Relaxed structures from a DFT study of Sb on Al's site at the Al core of the 30° Shockley partial in AlSb (F-43m)

They can include metastable forms and reference structures, such as a clean host or a free molecule. Learned potentials proposed many of the starting structures, and made any amorphous part.

The defect in the perfect supercell (Al287Sb289, charge -2), relaxed in r2SCAN:
576
Lattice="22.7057 -21.4071 0 22.7057 21.4071 0 0 0 17.4789" pbc="T T T"
Sb 22.704 -18.735 0.004
Al 25.224 -17.842 0.004
Sb 17.657 -15.162 0.003
Sb 25.226 -15.165 0.004
Al 20.18 -14.272 0.003
Al 27.749 -14.272 0.004
Sb 12.612 -11.596 0.002
Sb 20.181 -11.596 0.003
Sb 27.753 -11.596 0.003
Al 15.135 -10.704 0.002
Al 22.706 -10.705 0.002
Al 30.281 -10.7 0
Sb 15.135 -8.028 0.002
Sb 22.701 -8.03 0.001
Sb 30.228 -8.023 0.031
Al 10.09 -7.134 0.002
Al 17.657 -7.137 0.001
Al 25.227 -7.139 -0.001
Sb 10.091 -4.459 0.002
Sb 17.66 -4.462 0.002
Sb 25.23 -4.462 0.002
Sb 32.8 -4.464 0.006
Sb 40.381 -4.506 0.021
Al 5.042 -3.567 0.003
Al 12.613 -3.566 0.003
Al 20.185 -3.571 0.002
Al 27.757 -3.575 0
Sb 5.045 -0.892 0.004
Sb 12.614 -0.892 0.003
Sb 20.185 -0.897 0.003
Sb 27.755 -0.896 0.001
Sb 35.298 -0.853 0.029
Sb 42.888 -0.9 0.002
Al 7.567 0.001 0.004
Al 15.138 0.001 0.002
Al 22.709 -0.003 0.002
Al 30.281 -0.005 0
Al 37.839 -0.01 -0.001
Sb 7.57 2.675 0.003
Sb 15.138 2.674 0.003
Sb 22.707 2.673 0.002
Sb 30.274 2.674 0.002
Sb 37.84 2.672 0.003
Al 10.094 3.573 0.005
Al 17.663 3.564 0.006
Al 25.23 3.566 0.001
Al 32.797 3.57 -0.002
Al 40.362 3.567 0.003
Sb 10.097 6.243 0.003
Sb 17.663 6.233 0.007
Sb 25.228 6.242 0.002
Sb 32.794 6.247 0
Al 12.626 7.145 0.012
Al 20.18 7.14 0.004
Al 27.75 7.135 0.002
Al 35.318 7.134 0.001
Sb 12.661 9.808 0.021
Sb 20.177 9.813 0.004
Sb 27.75 9.812 0.002
Al 22.698 10.703 0.004
Al 30.271 10.707 0.002
Al 15.161 10.833 0.032
Sb 22.715 13.379 0.007
Sb 30.274 13.382 0.002
Al 17.543 14.203 0.032
Al 25.229 14.27 0.006
Sb 25.229 16.946 0.003
Al 20.175 17.823 0.012
Al 22.699 21.4 0.005
Al 32.748 -7.143 0.082
Al 35.309 -3.523 0.08
Al 36.67 -7.201 2.065
Al 21.438 -17.844 2.187
Sb 21.44 -15.167 2.188
Sb 29.016 -15.162 2.187
Al 16.396 -14.271 2.188
Al 23.962 -14.275 2.188
Sb 16.396 -11.595 2.188
Sb 23.963 -11.599 2.188
Sb 31.541 -11.593 2.187
Al 11.351 -10.703 2.186
Al 18.919 -10.705 2.187
Al 26.487 -10.707 2.187
Sb 11.353 -8.027 2.185
Sb 18.917 -8.029 2.186
Sb 26.456 -8.031 2.2
Sb 34.099 -8.022 2.202
Al 13.874 -7.135 2.186
Al 21.441 -7.14 2.186
Al 28.973 -7.14 2.205
Sb 6.307 -4.457 2.187
Sb 13.875 -4.46 2.187
Sb 21.445 -4.465 2.186
Sb 29.009 -4.461 2.191
Sb 36.587 -4.503 2.201
Al 8.829 -3.566 2.188
Al 16.398 -3.568 2.186
Al 23.97 -3.572 2.187
Al 31.539 -3.572 2.186
Al 39.097 -3.582 2.176
Sb 1.263 -0.894 2.189
Sb 8.831 -0.892 2.188
Sb 16.399 -0.894 2.187
Sb 23.969 -0.895 2.186
Sb 31.532 -0.89 2.191
Sb 39.1 -0.901 2.186
Al 3.783 0 2.189
Al 11.354 0.001 2.189
Al 18.924 -0.004 2.188
Al 26.494 -0.004 2.185
Al 34.047 0.035 2.203
Al 41.62 -0.01 2.185
Sb 3.785 2.676 2.188
Sb 11.355 2.674 2.19
Sb 18.924 2.668 2.189
Sb 26.491 2.673 2.186
Sb 34.047 2.706 2.199
Sb 41.623 2.67 2.187
Al 6.308 3.571 2.187
Al 13.881 3.567 2.191
Al 21.445 3.568 2.187
Al 29.015 3.565 2.186
Al 36.58 3.568 2.187
Sb 13.882 6.235 2.193
Sb 21.445 6.242 2.187
Sb 29.012 6.243 2.186
Sb 36.579 6.246 2.188
Al 8.835 7.141 2.185
Al 16.405 7.139 2.192
Al 23.966 7.136 2.187
Al 31.533 7.139 2.185
Sb 16.398 9.805 2.181
Sb 23.966 9.811 2.187
Sb 31.534 9.815 2.185
Al 11.362 10.712 2.177
Al 18.913 10.708 2.194
Al 26.487 10.704 2.187
Sb 18.925 13.38 2.181
Sb 26.494 13.38 2.189
Al 21.441 14.264 2.191
Al 29.013 14.274 2.188
Sb 21.452 16.943 2.192
Al 23.967 17.835 2.191
Sb 15.133 13.38 4.329
Sb 22.703 -18.735 4.372
Al 25.226 -17.84 4.372
Sb 17.655 -15.168 4.372
Sb 25.228 -15.164 4.372
Al 20.178 -14.276 4.373
Al 27.753 -14.269 4.372
Sb 12.612 -11.594 4.372
Sb 20.178 -11.599 4.372
Sb 27.753 -11.594 4.372
Al 15.134 -10.704 4.372
Al 22.702 -10.707 4.373
Al 30.28 -10.699 4.371
Sb 15.132 -8.028 4.371
Sb 22.688 -8.031 4.377
Sb 30.275 -8.024 4.37
Al 10.095 -7.134 4.371
Al 17.654 -7.138 4.37
Al 25.208 -7.138 4.381
Al 32.812 -7.143 4.366
Sb 10.093 -4.458 4.372
Sb 17.658 -4.463 4.371
Sb 25.226 -4.461 4.374
Sb 32.799 -4.464 4.373
Sb 40.361 -4.469 4.369
Al 5.046 -3.567 4.374
Al 12.615 -3.567 4.372
Al 20.183 -3.575 4.37
Al 27.754 -3.569 4.374
Al 35.33 -3.583 4.365
Sb 5.047 -0.891 4.374
Sb 12.617 -0.892 4.373
Sb 20.185 -0.901 4.369
Sb 27.748 -0.892 4.374
Sb 35.313 -0.897 4.369
Sb 42.885 -0.898 4.372
Al 7.569 0.003 4.373
Al 15.141 -0.002 4.374
Al 22.707 -0.003 4.37
Al 30.274 -0.004 4.374
Al 37.837 -0.011 4.37
Sb 7.571 2.678 4.373
Sb 15.142 2.67 4.375
Sb 22.707 2.673 4.37
Sb 30.271 2.676 4.374
Sb 37.838 2.67 4.372
Al 10.094 3.574 4.373
Al 17.666 3.563 4.375
Al 25.23 3.566 4.37
Al 32.789 3.585 4.38
Al 40.36 3.561 4.372
Sb 10.095 6.247 4.372
Sb 17.665 6.234 4.373
Sb 25.23 6.242 4.37
Sb 32.789 6.259 4.376
Al 12.621 7.145 4.372
Al 20.184 7.135 4.374
Al 27.751 7.137 4.37
Al 35.316 7.136 4.372
Sb 12.62 9.817 4.37
Sb 20.185 9.808 4.374
Sb 27.752 9.812 4.37
Al 15.151 10.708 4.366
Al 22.705 10.702 4.374
Al 30.272 10.709 4.369
Sb 22.714 13.377 4.373
Sb 30.28 13.384 4.369
Al 17.658 14.255 4.365
Al 25.232 14.269 4.375
Sb 25.233 16.946 4.375
Al 20.174 17.829 4.371
Al 22.7 21.402 4.372
Al 36.593 -7.146 6.511
Al 21.439 -17.845 6.557
Sb 21.442 -15.167 6.557
Sb 29.015 -15.161 6.557
Al 16.394 -14.276 6.557
Al 23.965 -14.274 6.557
Sb 16.394 -11.598 6.557
Sb 23.966 -11.598 6.557
Sb 31.54 -11.59 6.558
Al 11.351 -10.701 6.557
Al 18.916 -10.707 6.557
Al 26.491 -10.703 6.557
Sb 11.352 -8.025 6.557
Sb 18.907 -8.031 6.556
Sb 26.485 -8.028 6.554
Sb 34.059 -8.023 6.555
Al 13.874 -7.135 6.558
Al 21.426 -7.139 6.557
Al 29.014 -7.138 6.554
Sb 6.312 -4.457 6.558
Sb 13.876 -4.461 6.557
Sb 21.439 -4.464 6.556
Sb 29.016 -4.461 6.556
Sb 36.575 -4.465 6.555
Al 8.832 -3.565 6.557
Al 16.399 -3.57 6.557
Al 23.963 -3.569 6.556
Al 31.547 -3.579 6.565
Al 39.1 -3.582 6.557
Sb 1.26 -0.894 6.558
Sb 8.833 -0.89 6.557
Sb 16.401 -0.897 6.558
Sb 23.964 -0.893 6.556
Sb 31.535 -0.898 6.556
Sb 39.098 -0.901 6.558
Al 3.781 0 6.557
Al 11.355 0.004 6.558
Al 18.927 -0.012 6.556
Al 26.487 0.001 6.557
Al 34.058 -0.003 6.553
Al 41.62 -0.01 6.557
Sb 3.784 2.676 6.557
Sb 11.356 2.678 6.558
Sb 18.93 2.658 6.553
Sb 26.487 2.677 6.556
Sb 34.053 2.678 6.554
Sb 41.623 2.67 6.557
Al 6.308 3.571 6.557
Al 13.88 3.571 6.557
Al 21.448 3.564 6.557
Al 29.01 3.571 6.555
Al 36.577 3.563 6.557
Sb 13.88 6.244 6.558
Sb 21.449 6.239 6.557
Sb 29.01 6.248 6.556
Sb 36.577 6.241 6.557
Al 8.835 7.143 6.558
Al 16.404 7.137 6.555
Al 23.97 7.133 6.556
Al 31.527 7.152 6.556
Sb 16.398 9.81 6.561
Sb 23.971 9.808 6.556
Sb 31.531 9.825 6.556
Al 11.363 10.709 6.558
Al 18.921 10.703 6.559
Al 26.491 10.703 6.557
Sb 18.921 13.379 6.561
Sb 26.507 13.378 6.552
Al 21.443 14.265 6.554
Al 29.022 14.274 6.555
Sb 21.443 16.943 6.557
Al 23.963 17.835 6.557
Sb 22.703 -18.734 8.742
Al 25.226 -17.84 8.742
Sb 17.655 -15.167 8.741
Sb 25.228 -15.164 8.742
Al 20.178 -14.276 8.741
Al 27.752 -14.269 8.742
Sb 12.612 -11.594 8.741
Sb 20.179 -11.599 8.741
Sb 27.754 -11.594 8.742
Al 15.134 -10.704 8.742
Al 22.702 -10.707 8.741
Al 30.281 -10.697 8.746
Sb 15.133 -8.028 8.743
Sb 22.689 -8.031 8.736
Sb 30.265 -8.023 8.739
Al 32.801 -7.152 8.748
Al 10.092 -7.134 8.743
Al 17.655 -7.137 8.744
Al 25.211 -7.139 8.731
Sb 10.092 -4.459 8.743
Sb 17.659 -4.462 8.743
Sb 25.224 -4.461 8.738
Sb 40.364 -4.47 8.745
Al 5.045 -3.566 8.741
Al 12.615 -3.567 8.742
Al 20.184 -3.572 8.744
Al 27.75 -3.571 8.738
Al 35.334 -3.57 8.748
Sb 5.048 -0.89 8.742
Sb 12.616 -0.893 8.742
Sb 20.185 -0.898 8.744
Sb 27.749 -0.893 8.737
Sb 35.309 -0.888 8.738
Sb 42.884 -0.898 8.744
Al 7.569 0.003 8.742
Al 15.139 -0.001 8.742
Al 22.707 -0.003 8.743
Al 30.274 0 8.737
Al 37.836 -0.012 8.745
Sb 7.571 2.678 8.742
Sb 15.14 2.672 8.742
Sb 22.707 2.673 8.743
Sb 30.27 2.679 8.737
Sb 37.838 2.67 8.742
Al 10.095 3.574 8.743
Al 17.668 3.551 8.734
Al 25.23 3.567 8.743
Al 32.79 3.583 8.731
Al 40.36 3.561 8.742
Sb 10.095 6.248 8.744
Sb 17.673 6.218 8.726
Sb 25.229 6.243 8.744
Sb 32.79 6.258 8.735
Al 12.622 7.142 8.744
Al 20.186 7.134 8.74
Al 27.75 7.136 8.743
Al 35.317 7.136 8.741
Sb 12.622 9.814 8.745
Sb 20.184 9.809 8.745
Sb 27.751 9.812 8.743
Al 15.145 10.722 8.745
Al 22.706 10.7 8.74
Al 30.271 10.709 8.744
Sb 15.113 13.394 8.707
Sb 22.733 13.376 8.725
Sb 30.276 13.384 8.745
Al 17.643 14.256 8.745
Al 25.245 14.27 8.733
Sb 25.232 16.947 8.741
Al 20.177 17.829 8.744
Al 22.699 21.402 8.743
Sb 32.803 -4.466 8.755
Al 21.439 -17.843 10.927
Sb 21.44 -15.167 10.926
Sb 29.015 -15.162 10.927
Al 16.396 -14.271 10.926
Al 23.963 -14.274 10.926
Sb 16.396 -11.595 10.926
Sb 23.964 -11.599 10.926
Sb 31.537 -11.592 10.933
Al 11.351 -10.703 10.927
Al 18.92 -10.705 10.926
Al 26.489 -10.705 10.928
Sb 11.352 -8.027 10.928
Sb 18.918 -8.029 10.927
Sb 26.459 -8.031 10.912
Sb 34.062 -8.03 10.93
Al 13.873 -7.135 10.928
Al 21.442 -7.139 10.927
Al 28.976 -7.141 10.912
Al 36.586 -7.141 10.939
Sb 6.306 -4.458 10.928
Sb 13.876 -4.46 10.928
Sb 21.445 -4.464 10.927
Sb 29.005 -4.462 10.916
Sb 36.582 -4.464 10.93
Al 8.828 -3.567 10.927
Al 16.399 -3.568 10.927
Al 23.97 -3.572 10.927
Al 31.531 -3.566 10.938
Al 39.096 -3.576 10.927
Sb 1.263 -0.892 10.926
Sb 8.83 -0.893 10.927
Sb 16.399 -0.893 10.928
Sb 23.969 -0.895 10.927
Sb 31.532 -0.886 10.916
Sb 39.099 -0.897 10.932
Al 3.783 0.001 10.926
Al 11.353 0 10.927
Al 18.924 -0.002 10.928
Al 26.495 -0.004 10.926
Al 34.048 0.035 10.911
Al 41.62 -0.008 10.93
Sb 3.785 2.677 10.927
Sb 11.354 2.673 10.927
Sb 18.923 2.671 10.929
Sb 26.491 2.673 10.927
Sb 34.047 2.704 10.912
Sb 41.624 2.672 10.927
Al 6.308 3.571 10.927
Al 13.878 3.568 10.927
Al 21.445 3.567 10.927
Al 29.015 3.566 10.927
Al 36.579 3.566 10.927
Sb 13.879 6.237 10.927
Sb 21.444 6.242 10.928
Sb 29.012 6.243 10.927
Sb 36.579 6.245 10.926
Al 8.833 7.142 10.931
Al 16.414 7.106 10.906
Al 23.965 7.136 10.928
Al 31.533 7.138 10.927
Sb 16.409 9.767 10.909
Sb 23.966 9.811 10.928
Sb 31.533 9.814 10.927
Al 11.357 10.71 10.928
Al 18.916 10.706 10.93
Al 26.487 10.704 10.927
Sb 18.965 13.383 10.909
Sb 26.491 13.38 10.928
Al 21.475 14.266 10.905
Al 29.011 14.274 10.928
Sb 21.45 16.945 10.927
Al 23.966 17.837 10.927
Sb 15.357 13.223 12.848
Sb 22.705 -18.732 13.111
Al 25.226 -17.84 13.111
Sb 17.657 -15.163 13.11
Sb 25.227 -15.164 13.111
Al 20.18 -14.272 13.111
Al 27.75 -14.269 13.111
Sb 12.612 -11.596 13.111
Sb 20.181 -11.596 13.111
Sb 27.757 -11.594 13.111
Al 15.135 -10.704 13.111
Al 22.706 -10.705 13.111
Al 30.28 -10.682 13.117
Sb 15.135 -8.028 13.112
Sb 22.702 -8.03 13.112
Sb 30.259 -8.009 13.071
Al 10.09 -7.134 13.112
Al 17.658 -7.137 13.111
Al 25.228 -7.14 13.112
Al 32.815 -7.135 13.118
Sb 10.091 -4.459 13.112
Sb 17.66 -4.462 13.112
Sb 25.231 -4.463 13.111
Sb 32.796 -4.46 13.111
Sb 40.367 -4.465 13.116
Al 5.041 -3.568 13.112
Al 12.614 -3.566 13.112
Al 20.184 -3.571 13.112
Al 27.76 -3.575 13.11
Al 35.323 -3.583 13.116
Sb 5.044 -0.893 13.112
Sb 12.615 -0.892 13.113
Sb 20.185 -0.896 13.112
Sb 27.755 -0.896 13.11
Sb 35.295 -0.883 13.07
Sb 42.891 -0.892 13.113
Al 7.566 0 13.111
Al 15.138 0.002 13.113
Al 22.709 -0.003 13.111
Al 30.282 -0.007 13.11
Al 37.822 -0.014 13.117
Sb 7.568 2.673 13.112
Sb 15.139 2.675 13.113
Sb 22.707 2.673 13.112
Sb 30.275 2.673 13.111
Sb 37.841 2.669 13.111
Al 10.092 3.568 13.112
Al 17.663 3.569 13.114
Al 25.23 3.566 13.111
Al 32.797 3.569 13.111
Al 40.361 3.566 13.111
Sb 10.091 6.238 13.114
Sb 17.659 6.24 13.115
Sb 25.228 6.242 13.112
Sb 32.794 6.247 13.112
Al 12.617 7.14 13.113
Al 20.179 7.138 13.113
Al 27.75 7.136 13.111
Al 35.318 7.134 13.111
Sb 12.619 9.809 13.116
Sb 20.18 9.811 13.115
Sb 27.75 9.812 13.112
Al 15.173 10.623 13.116
Al 22.7 10.705 13.113
Al 30.271 10.706 13.111
Sb 22.706 13.38 13.115
Sb 30.274 13.382 13.112
Al 17.748 14.263 13.116
Al 25.224 14.268 13.114
Sb 25.227 16.945 13.113
Al 20.177 17.834 13.112
Al 22.703 21.404 13.111
Sb 36.052 -6.767 14.424
Al 21.453 -17.826 15.297
Sb 21.45 -15.152 15.297
Sb 28.99 -15.189 15.297
Al 16.395 -14.274 15.296
Al 23.971 -14.265 15.297
Sb 16.396 -11.597 15.296
Sb 23.971 -11.591 15.296
Sb 31.513 -11.644 15.296
Al 11.351 -10.703 15.296
Al 18.919 -10.706 15.296
Al 26.496 -10.7 15.295
Sb 11.351 -8.027 15.296
Sb 18.918 -8.03 15.296
Sb 26.494 -8.025 15.295
Al 13.874 -7.135 15.296
Al 21.441 -7.139 15.296
Al 29.028 -7.146 15.281
Sb 6.307 -4.458 15.297
Sb 13.875 -4.46 15.297
Sb 21.445 -4.463 15.296
Sb 29.017 -4.466 15.296
Al 8.828 -3.566 15.297
Al 16.399 -3.568 15.296
Al 23.971 -3.572 15.295
Al 31.542 -3.574 15.291
Al 39.182 -3.529 15.328
Sb 1.255 -0.899 15.298
Sb 8.83 -0.891 15.297
Sb 16.4 -0.894 15.297
Sb 23.97 -0.895 15.296
Sb 31.542 -0.895 15.296
Sb 39.138 -0.858 15.295
Al 3.775 -0.009 15.297
Al 11.353 0.003 15.297
Al 18.924 -0.003 15.297
Al 26.495 -0.005 15.295
Al 34.071 -0.01 15.28
Al 41.646 0.032 15.298
Sb 3.773 2.664 15.297
Sb 11.354 2.676 15.298
Sb 18.923 2.67 15.298
Sb 26.491 2.673 15.296
Sb 34.056 2.672 15.295
Sb 41.641 2.703 15.296
Al 6.294 3.551 15.297
Al 13.877 3.574 15.298
Al 21.445 3.568 15.297
Al 29.015 3.565 15.295
Al 36.579 3.562 15.295
Sb 13.879 6.245 15.3
Sb 21.443 6.243 15.297
Sb 29.012 6.243 15.296
Sb 36.579 6.241 15.296
Al 8.803 7.103 15.299
Al 16.404 7.142 15.307
Al 23.964 7.137 15.296
Al 31.533 7.139 15.295
Sb 16.394 9.805 15.341
Sb 23.965 9.812 15.297
Sb 31.533 9.815 15.296
Al 11.339 10.613 15.329
Al 18.909 10.71 15.296
Al 26.486 10.704 15.297
Sb 18.922 13.382 15.341
Sb 26.492 13.38 15.298
Al 21.436 14.261 15.307
Al 29.011 14.273 15.297
Sb 21.44 16.94 15.3
Al 23.957 17.832 15.298
Sb 33.683 -8.201 15.355
Sb 36.617 -4.056 15.352
Sb 15.028 13.454 17.245
